| crystal | symmetry | method | Fermi-level DOS including spin-orbit effects [per eV per atom] |
|---|---|---|---|
| LaPtZn2Ge | Imm2 | r2SCAN | 0.47 |